First-principles data

DFT-r2SCAN run on amorphous phase of In-Ga-Zn-O with 1:3:6 cation stoichiometry, O atom (bonded to 2 Ga and 2 Zn; 3.86 Å from the defect) at an O vacancy holding two H (charge 0; as two H on metals; the missing O was bonded to 3 In and 1 Zn; nearest metals Zn at 2.3 Å, In at 2.3 Å, In at 2.4 Å, In at 2.5 Å and In at 3.0 Å) (remark: such values missed their lab check; a learned potential made the glass) finished: quadrupole coupling C_Q of ¹⁷O = -1.71 MHz, field-gradient asymmetry η = 0.25